First-principles data

* bare Mo(110) surface, surface Mo atom (bonded to 10 Mo, and to Cl of the adsorbate; 0.1 Å above the adsorbate-free surface's top heavy atom; one of 3 alike) beside intact adsorbed SiCl4, adsorbate coverage of 0.89 per nm²: r²SCAN on r²SCAN+rVV10 geometries (remark: at best metastable, as a reacted form is lower) ground-state Bader charge of Mo 0.04 e, QTAIM charge of Mo in the presence of the core hole, including the hole's charge -0.39 e